| crystal | symmetry | system | functional | remark | result |
|---|---|---|---|---|---|
| CrB-type vanadium monoboride | Cmcm | +1.2% biaxial strain in the (100) plane | DFT-PBEsol | - | density of states within about 0.2 eV of the Fermi energy 0.317 states/eV per atom; average band velocity magnitude at EF 3.990 10⁵ m/s; strain energy per atom 5.123 meV per atom; mean in-plane normal stress in the tension-positive convention 7.570 GPa |
| Lu2CuAl3 | P3m1 | on the lattice of Y2CuAl3 | PBEsol+SOC | - | density of states within about 0.2 eV of the Fermi energy 0.397 states/eV per atom |
| HfWNb2C4 | Pmmm | - | r2SCAN+SOC | - | density of states within about 0.2 eV of the Fermi energy 0.318 states/eV per atom |
| ScAgGa | P-6m2 | -0.75% uniaxial strain along [1-100] | DFT-r2SCAN | - | density of states within about 0.2 eV of the Fermi energy 0.675 states/eV per atom; average band velocity magnitude at EF 4.405 10⁵ m/s; strain energy per atom 0.502 meV per atom; uniaxial normal stress (compression negative) -1.185 GPa |
| La2Ni3Ge | P-6m2 | +1% biaxial strain in the (0001) plane | DFT-r2SCAN | - | density of states within about 0.2 eV of the Fermi energy 0.651 states/eV per atom; strain energy per atom 2.164 meV per atom; mean in-plane normal stress in the tension-positive convention 1.687 GPa |
| Au2Al2SeTe3 | P3m1 | - | optB86b-vdW | - | density of states within about 0.2 eV of the Fermi energy 0.764 states/eV per atom |
| Au3Ag4 | Immm | +1.2% uniaxial strain along [010] | SOGGA | - | density of states within about 0.2 eV of the Fermi energy 0.239 states/eV per atom; strain energy per atom 0.512 meV per atom; uniaxial normal stress (compression negative) 0.838 GPa |
| SrPdAu4 | P-6m2 | - | vdW-DF-cx | - | density of states within about 0.2 eV of the Fermi energy 0.260 states/eV per atom |
| AgZn3 | I4/mmm | - | optB86b-vdW | - | density of states within about 0.2 eV of the Fermi energy 0.313 states/eV per atom |
| Cu2VTeS3 | Cm | -0.75% biaxial strain in the (001) plane | HISS+SOC | - | density of states within about 0.2 eV of the Fermi energy 0.411 states/eV per atom |
| MgIrGa | I4mm | +2% biaxial strain in the (001) plane, other dimensions held | vdW-DF3-opt2 | - | density of states within about 0.2 eV of the Fermi energy 0.497 states/eV per atom; average band velocity magnitude at EF 3.564 10⁵ m/s; strain energy per atom 9.846 meV per atom; mean in-plane normal stress in the tension-positive convention 5.399 GPa |
| T′-La2PdO4 | I4/mmm | on the lattice of La2CuO4 | vdW-DF2 | - | density of states within about 0.2 eV of the Fermi energy 0.512 states/eV per atom |
| Co2AlGa2 | P-3m1 | - | rSCAN | - | density of states within about 0.2 eV of the Fermi energy 0.774 states/eV per atom |
| ScRhNiLi | F-43m | on the lattice of ScRhNiZn | DFT-r2SCAN | - | density of states within about 0.2 eV of the Fermi energy 0.341 states/eV per atom; average band velocity magnitude at EF 6.842 10⁵ m/s; maximum local spin moment 0.000 Bohr magnetons |
| TiNi2Cu | P4/mmm | - | OFR2 | - | density of states within about 0.2 eV of the Fermi energy 0.370 states/eV per atom; average band velocity magnitude at EF 4.457 10⁵ m/s |
| HfZrCoNi | Amm2 | +1% biaxial strain in the (001) plane | DFT-r2SCAN | - | density of states within about 0.2 eV of the Fermi energy 0.792 states/eV per atom; average band velocity magnitude at EF 3.039 10⁵ m/s; strain energy per atom 1.201 meV per atom; mean in-plane normal stress in the tension-positive convention 1.139 GPa |
| W2Ru5Al | Amm2 | - | DFT-HSE06 | - | density of states within about 0.2 eV of the Fermi energy 0.503 states/eV per atom |
| Ni4Zn3Al | I4/mmm | - | DFT-HSE06 | - | density of states within about 0.2 eV of the Fermi energy 0.272 states/eV per atom; modulus of rigidity (Hill average) 72.18 GPa; E_Hill 187.7 GPa; C11 245.9 GPa; C12 84.67 GPa; C13 140.6 GPa |
| La2NiCuC | P4/mmm | on the lattice of La2NiZnC | r2SCAN+rVV10 | - | density of states within about 0.2 eV of the Fermi energy 0.795 states/eV per atom; maximum local spin moment 0.000 Bohr magnetons |
| Ta3TiW4 | P4/mmm | - | DFT-HSE06 | - | density of states within about 0.2 eV of the Fermi energy 0.850 states/eV per atom; modulus of rigidity (Hill average) 54.05 GPa; E_Hill 151.1 GPa; C11 333.2 GPa; C12 200.6 GPa; C13 207.0 GPa |
| Ga2Se2Te | R-3m | -0.5% biaxial strain in the (0001) plane | DFT (LDA) | - | density of states within about 0.2 eV of the Fermi energy 0.287 states/eV per atom; strain energy per atom 0.475 meV per atom; mean in-plane normal stress in the tension-positive convention -0.683 GPa |
| HfMoZn4 | F-43m | - | AM05 | - | density of states within about 0.2 eV of the Fermi energy 0.489 states/eV per atom |
| Cu2MnGeS2Te2 | Fmm2 | - | DFT (LDA) | - | density of states within about 0.2 eV of the Fermi energy 0.201 states/eV per atom; spin polarization around the Fermi energy 6.41 %; maximum local spin moment 4.345 Bohr magnetons |
| Ti3TaIn2 | P4/mmm | - | HISS | - | density of states within about 0.2 eV of the Fermi energy 0.334 states/eV per atom |
| NbTi3Sb2P2 | P3m1 | +1.5% uniaxial strain along [0001] | DFT-r2SCAN | - | density of states within about 0.2 eV of the Fermi energy 0.419 states/eV per atom; strain energy per atom 1.840 meV per atom; uniaxial normal stress (compression negative) 2.118 GPa |
| Ta3CN2 | Cm | - | DFT-HSE06 | - | density of states within about 0.2 eV of the Fermi energy 0.397 states/eV per atom |
| Ta7Al | Cmmm | on the lattice of V7Al | DFT-PBEsol | - | density of states within about 0.2 eV of the Fermi energy 0.672 states/eV per atom |
| La2Rh2Sb | Immm | - | DFT-HSE06 | - | density of states within about 0.2 eV of the Fermi energy 0.383 states/eV per atom |
| orthorhombic Ag3Sn | - | -1.5% uniaxial strain along [010] | r2SCAN+SOC | doubtful | density of states within about 0.2 eV of the Fermi energy 0.256 states/eV per atom |
| Mn2CoIn | F-43m | - | HISS | not the ground state | density of states within about 0.2 eV of the Fermi energy 0.419 states/eV per atom; spin polarization around the Fermi energy -59.90 %; maximum local spin moment 4.557 Bohr magnetons |
| SiGe4C | P3m1 | at 3 GPa | DFT (LDA) | - | density of states within about 0.2 eV of the Fermi energy 0.081 states/eV per atom |
| V5Ni | Cmmm | at 6 GPa | N12 | - | density of states within about 0.2 eV of the Fermi energy 1.237 states/eV per atom |